Calculated properties

When a T-phase (P42/nmc) HfO2 (001) film with 6 layers of metal ions and vacuum on both sides (1 adsorbed HF per face per 25 Å² surface unit cell, indices based on a 3.6 × 3.6 × 5.2 Å unit cell) is calculated with HSE06 on r2SCAN+rVV10 geometries (remark: not checked against measurements; the film left that phase as it relaxed, and what it became depends on the search; sensitive to the arrangement of H; the k-mesh can miss a band edge), the ionisation energy on the higher-vacuum-level side is 8.69 eV, the ionisation energy I measured to the lower of the slab's two vacuum levels is 8.46 eV, the electron affinity E_ea of the termination with the higher vacuum energy is 2.87 eV, the electron affinity of the surface with the lower vacuum level is 2.64 eV and the calculated band gap E_g (counting any surface states) is 5.82 eV. We ran HSE06 on r2SCAN+rVV10 geometries on an m-ZrO2 (-101) slab in vacuum (P21/c, 5 cation layers) (clean slab) (remark: this method missed its lab check; the k-mesh can miss a band edge) and found that its IP (bulk VBM, average of both sides) is 7.59 eV. When an m-Hf0.5Zr0.5O2 (101) slab in vacuum (P21/c, 5 cation layers) (plane-by-plane Hf/Zr ordering, uncovered surfaces) is calculated with HSE06 on r2SCAN+rVV10 geometries (remark: not checked against measurements; the k-mesh can miss a band edge), the ionisation energy on the higher-vacuum-level side is 8.03 eV, the ionisation energy I measured to the lower of the slab's two vacuum levels is 7.29 eV, the electron affinity E_ea of the termination with the higher vacuum energy is 2.51 eV, the electron affinity of the surface with the lower vacuum level is 1.76 eV and the calculated band gap E_g (counting any surface states) is 5.52 eV.